When AsNO (space group Cc) is calculated with MACE-MPA-0 (machine-learned potential), the isotropic shear modulus μ (Hill approximation) is 18.68 GPa, the Hill Young's modulus E_H is 45.31 GPa, the Poisson's ratio ν_H in the Hill approximation is 0.213, the longitudinal sound velocity v_l (polycrystalline) is 3.769 km s⁻¹, the polycrystalline transverse sound velocity is 2.276 km s⁻¹ and the Debye temperature from elastic constants is 296.6 K.
We ran MACE-MPA-0 (machine-learned potential) on Ba2LuWO6 (space group P4/mmm) and found that its isotropic shear modulus μ (Hill approximation) is 70.92 GPa, its Hill Young's modulus E_H is 179.7 GPa, its second-order elastic constant C11 is 234.3 GPa, its second-order elastic constant C12 is 70.53 GPa, its second-order elastic constant C13 is 75.84 GPa and its second-order elastic constant C33 is 243.4 GPa.
We ran PET-OMat-S (machine-learned potential) on cubic intermetallic LiAu4Sn (space group F-43m) and found that its isotropic shear modulus μ (Hill approximation) is 16.34 GPa, its Hill Young's modulus E_H is 46.21 GPa, its second-order elastic constant C11 is 99.30 GPa, its second-order elastic constant C12 is 84.21 GPa, its second-order elastic constant C44 is 27.24 GPa and its Poisson's ratio ν_H in the Hill approximation is 0.414.
When monoclinic vanadium copper oxide (V4Cu5O12) (space group C2/c) is calculated with MACE-MPA-0 (machine-learned potential), the isotropic shear modulus μ (Hill approximation) is 35.71 GPa, the Hill Young's modulus E_H is 98.51 GPa, the Poisson's ratio ν_H in the Hill approximation is 0.379, the longitudinal sound velocity v_l (polycrystalline) is 5.961 km s⁻¹, the polycrystalline transverse sound velocity is 2.630 km s⁻¹ and the Debye temperature from elastic constants is 398.3 K.
When Ta3Cr3Ge2 (space group R32) is calculated with PET-OMat-S (machine-learned potential), the isotropic shear modulus μ (Hill approximation) is 82.68 GPa, the Hill Young's modulus E_H is 214.8 GPa, the second-order elastic constant C11 is 287.6 GPa, the second-order elastic constant C12 is 127.5 GPa, the second-order elastic constant C13 is 122.0 GPa and the second-order elastic constant C33 is 282.8 GPa.
We ran EAM (force field) on Co6PdPt3Ni4 (space group P1) and found that its isotropic shear modulus μ (Hill approximation) is 56.96 GPa, its Hill Young's modulus E_H is 155.7 GPa, its Poisson's ratio ν_H in the Hill approximation is 0.367, its longitudinal sound velocity v_l (polycrystalline) is 4.619 km s⁻¹, its polycrystalline transverse sound velocity is 2.117 km s⁻¹ and its Debye temperature from elastic constants is 310.7 K.
We ran SevenNet-0 (machine-learned potential) on orthorhombic intermetallic Ti2TaNi (space group Ama2) and found that its isotropic shear modulus μ (Hill approximation) is 33.59 GPa, its Hill Young's modulus E_H is 93.99 GPa, its Poisson's ratio ν_H in the Hill approximation is 0.399, its longitudinal sound velocity v_l (polycrystalline) is 4.717 km s⁻¹, its polycrystalline transverse sound velocity is 1.933 km s⁻¹ and its Debye temperature from elastic constants is 261.3 K.
When tetragonal intermetallic YZr2Au3 (space group P4/mmm) is calculated with PET-OMAD-S (machine-learned potential), the isotropic shear modulus μ (Hill approximation) is 15.43 GPa, the Hill Young's modulus E_H is 44.27 GPa, the second-order elastic constant C11 is 120.3 GPa, the second-order elastic constant C12 is 117.2 GPa, the second-order elastic constant C13 is 105.1 GPa and the second-order elastic constant C33 is 126.4 GPa.
We ran PET-MAD-S 1.6 (machine-learned potential) on La6CuPdAl6Si4 (space group P-62m) and found that its isotropic shear modulus μ (Hill approximation) is 26.79 GPa, its Hill Young's modulus E_H is 70.84 GPa, its second-order elastic constant C11 is 77.63 GPa, its second-order elastic constant C12 is 54.40 GPa, its second-order elastic constant C13 is 54.48 GPa and its second-order elastic constant C33 is 133.0 GPa.
When monoclinic AgAs3Ge2 (space group Cc) is calculated with PET-OMat-S (machine-learned potential), the isotropic shear modulus μ (Hill approximation) is 21.01 GPa, the Hill Young's modulus E_H is 55.73 GPa, the Poisson's ratio ν_H in the Hill approximation is 0.326, the longitudinal sound velocity v_l (polycrystalline) is 3.922 km s⁻¹, the polycrystalline transverse sound velocity is 1.991 km s⁻¹ and the Debye temperature from elastic constants is 227.4 K.
We ran PET-OMAD-S (machine-learned potential) on orthorhombic ordered HgSn0.5Si0.5As2 (space group Aem2) and found that its isotropic shear modulus μ (Hill approximation) is 21.97 GPa, its Hill Young's modulus E_H is 58.28 GPa, its highest Γ-point phonon frequency of the simulation cell is 387.3 cm-1, its configurational energy (I-4 ordering taken as zero) is 38.71 meV atom⁻¹, its Poisson's ratio ν_H in the Hill approximation is 0.327 and its longitudinal sound velocity v_l (polycrystalline) is 3.559 km s⁻¹.
We ran PET-OMat-S+D3(BJ) (machine-learned potential) on monoclinic AsBrTe (space group P2_1/m) and found that its isotropic shear modulus μ (Hill approximation) is 9.93 GPa, its Hill Young's modulus E_H is 25.77 GPa, its relative total energy (C2/m phase taken as zero) is -2.78 meV atom⁻¹ and its Poisson's ratio ν_H in the Hill approximation is 0.297.
We ran GGA-PBEsol on MgCdSe2 (space group P-4m2) and found that its isotropic shear modulus μ (Hill approximation) is 15.12 GPa, its Hill Young's modulus E_H is 41.22 GPa, its second-order elastic constant C11 is 76.12 GPa, its second-order elastic constant C12 is 31.63 GPa and its second-order elastic constant C13 is 44.16 GPa.
We ran r²SCAN on tetragonal sodium magnesium tin sulfide (Na2MgSnS4) (space group I-42m) and found that its isotropic shear modulus μ (Hill approximation) is 12.01 GPa, its Hill Young's modulus E_H is 32.07 GPa, its second-order elastic constant C11 is 41.20 GPa, its second-order elastic constant C12 is 31.96 GPa and its second-order elastic constant C13 is 9.62 GPa.
When trigonal rubidium magnesium iridium chloride (RbMgIrCl6) (space group P312) is calculated with GGA-PBEsol, the isotropic shear modulus μ (Hill approximation) is 9.05 GPa, the Hill Young's modulus E_H is 23.63 GPa, the second-order elastic constant C11 is 41.16 GPa, the second-order elastic constant C12 is 16.38 GPa and the second-order elastic constant C13 is 12.79 GPa.
When Mg4ZnSeTe4 (space group I-4m2) is calculated with PET-OMAD-S (machine-learned potential), the isotropic shear modulus μ (Hill approximation) is 12.71 GPa, the Hill Young's modulus E_H is 34.36 GPa, the second-order elastic constant C11 is 60.67 GPa, the second-order elastic constant C12 is 22.37 GPa, the second-order elastic constant C13 is 33.10 GPa and the second-order elastic constant C33 is 48.59 GPa.
We ran MACE-MPA-0+D3(BJ) (machine-learned potential) on trigonal ordered Hf0.75Zr0.25S0.5Se1.5 (space group P3m1) and found that its isotropic shear modulus μ (Hill approximation) is 24.03 GPa, its Hill Young's modulus E_H is 58.21 GPa, its second-order elastic constant C11 is 121.0 GPa, its second-order elastic constant C12 is 18.77 GPa, its second-order elastic constant C13 is 7.15 GPa and its second-order elastic constant C33 is 39.71 GPa.
We ran PET-OMat-S (machine-learned potential) on tetragonal intermetallic Zr5IrIn4 (space group P4/mmm) and found that its isotropic shear modulus μ (Hill approximation) is 39.77 GPa, its Hill Young's modulus E_H is 105.5 GPa, its second-order elastic constant C11 is 147.3 GPa, its second-order elastic constant C12 is 66.81 GPa, its second-order elastic constant C13 is 90.05 GPa and its second-order elastic constant C33 is 121.0 GPa.
We ran MACE-MPA-0 (machine-learned potential) on monoclinic intermetallic RhCu5 (space group P2/m) and found that its isotropic shear modulus μ (Hill approximation) is 53.43 GPa, its Hill Young's modulus E_H is 143.0 GPa, its Poisson's ratio ν_H in the Hill approximation is 0.339, its longitudinal sound velocity v_l (polycrystalline) is 4.850 km s⁻¹, its polycrystalline transverse sound velocity is 2.396 km s⁻¹ and its Debye temperature from elastic constants is 345.0 K.
When rhombohedral cadmium titanium bromide (CdTiBr6) (space group R-3) is calculated with PET-OMAD-S (machine-learned potential), the isotropic shear modulus μ (Hill approximation) is 14.31 GPa, the Hill Young's modulus E_H is 35.97 GPa, the second-order elastic constant C11 is 40.74 GPa, the second-order elastic constant C12 is 11.76 GPa, the second-order elastic constant C13 is 17.14 GPa and the second-order elastic constant C33 is 50.67 GPa.
When monoclinic intermetallic Nb6W (space group C2/m) is calculated with PET-OMat-S (machine-learned potential), the isotropic shear modulus μ (Hill approximation) is 13.55 GPa, the Hill Young's modulus E_H is 39.66 GPa, the Poisson's ratio ν_H in the Hill approximation is 0.464, the longitudinal sound velocity v_l (polycrystalline) is 4.524 km s⁻¹, the polycrystalline transverse sound velocity is 1.176 km s⁻¹ and the Debye temperature from elastic constants is 152.6 K.
When rhombohedral nickel vanadium molybdenum oxide (NiV2MoO6) (space group R3) is calculated with MACE-MPA-0 (machine-learned potential) (remark: not the ground state; doubtful: it relaxed to a cell whose proportions differ from the given one's by over 8%), the isotropic shear modulus μ (Hill approximation) is 52.22 GPa, the Hill Young's modulus E_H is 141.8 GPa, the second-order elastic constant C11 is 235.7 GPa, the second-order elastic constant C12 is 149.2 GPa, the second-order elastic constant C13 is 127.0 GPa and the second-order elastic constant C33 is 222.7 GPa.
We ran PET-OMat-S (machine-learned potential) on tetragonal intermetallic Fe3PtCo4 (space group P4/mmm) and found that its isotropic shear modulus μ (Hill approximation) is 69.87 GPa, its Hill Young's modulus E_H is 186.7 GPa, its Poisson's ratio ν_H in the Hill approximation is 0.336, its longitudinal sound velocity v_l (polycrystalline) is 5.228 km s⁻¹, its polycrystalline transverse sound velocity is 2.596 km s⁻¹ and its Debye temperature from elastic constants is 379.1 K.
We ran HSE on tetragonal intermetallic Mg3Rh4Ga (space group P4/mmm) and found that its isotropic shear modulus μ (Hill approximation) is 78.25 GPa, its Hill Young's modulus E_H is 198.7 GPa, its second-order elastic constant C11 is 244.4 GPa, its second-order elastic constant C12 is 98.97 GPa, its second-order elastic constant C13 is 96.28 GPa and its second-order elastic constant C33 is 224.2 GPa.
When monoclinic intermetallic Co4PdMn (space group Cm) is calculated with MACE-MPA-0 (machine-learned potential), the isotropic shear modulus μ (Hill approximation) is 76.38 GPa, the Hill Young's modulus E_H is 194.7 GPa, the Poisson's ratio ν_H in the Hill approximation is 0.275, the longitudinal sound velocity v_l (polycrystalline) is 5.212 km s⁻¹, the polycrystalline transverse sound velocity is 2.905 km s⁻¹ and the Debye temperature from elastic constants is 419.0 K.
When monoclinic ordered Zr0.5Ti0.5Ag4 (space group C2/m) is calculated with PET-MAD-S 1.6 (machine-learned potential), the isotropic shear modulus μ (Hill approximation) is 34.87 GPa, the Hill Young's modulus E_H is 94.34 GPa, the Poisson's ratio ν_H in the Hill approximation is 0.353, the longitudinal sound velocity v_l (polycrystalline) is 4.034 km s⁻¹, the polycrystalline transverse sound velocity is 1.924 km s⁻¹ and the Debye temperature from elastic constants is 247.4 K.
When cubic intermetallic LiNbIrIn (space group F-43m) is calculated with PET-OMAD-S (machine-learned potential), the isotropic shear modulus μ (Hill approximation) is 60.51 GPa, the Hill Young's modulus E_H is 161.3 GPa, the second-order elastic constant C11 is 206.2 GPa, the second-order elastic constant C12 is 137.5 GPa, the second-order elastic constant C44 is 88.34 GPa and the Poisson's ratio ν_H in the Hill approximation is 0.332.
When orthorhombic Rb2O (rubidium oxide) (space group Pnma) is calculated with r²SCAN, the isotropic shear modulus μ (Hill approximation) is 10.59 GPa, the Hill Young's modulus E_H is 27.78 GPa, the Poisson's ratio ν_H in the Hill approximation is 0.311, the longitudinal sound velocity v_l (polycrystalline) is 2.987 km s⁻¹ and the polycrystalline transverse sound velocity is 1.563 km s⁻¹.
We ran PET-OMat-S (machine-learned potential) on CuCo2Al3 (space group I4/mmm) and found that its isotropic shear modulus μ (Hill approximation) is 73.50 GPa, its Hill Young's modulus E_H is 189.9 GPa, its second-order elastic constant C11 is 281.4 GPa, its second-order elastic constant C12 is 51.86 GPa, its second-order elastic constant C13 is 125.0 GPa and its second-order elastic constant C33 is 200.6 GPa.
We ran MACE-MPA-0 (machine-learned potential) on Sr3Sc2O6 (space group I4/mmm) and found that its isotropic shear modulus μ (Hill approximation) is 50.11 GPa, its Hill Young's modulus E_H is 128.9 GPa, its second-order elastic constant C11 is 160.8 GPa, its second-order elastic constant C12 is 100.4 GPa, its second-order elastic constant C13 is 54.92 GPa and its second-order elastic constant C33 is 167.9 GPa.
When cubic rubidium ytterbium bromide (RbYbBr3) (space group Pm-3m) is calculated with MACE-MPA-0 (machine-learned potential), the isotropic shear modulus μ (Hill approximation) is 11.57 GPa, the Hill Young's modulus E_H is 29.55 GPa, the second-order elastic constant C11 is 45.95 GPa, the second-order elastic constant C12 is 10.05 GPa, the second-order elastic constant C44 is 8.57 GPa and the Poisson's ratio ν_H in the Hill approximation is 0.276.
We ran SevenNet-l3i5 (machine-learned potential) on orthorhombic ordered Ba0.5Sr0.5Ge2O3 (space group Amm2) and found that its isotropic shear modulus μ (Hill approximation) is 13.71 GPa, its Hill Young's modulus E_H is 37.05 GPa, its Poisson's ratio ν_H in the Hill approximation is 0.351, its longitudinal sound velocity v_l (polycrystalline) is 3.608 km s⁻¹, its polycrystalline transverse sound velocity is 1.729 km s⁻¹ and its Debye temperature from elastic constants is 219.1 K.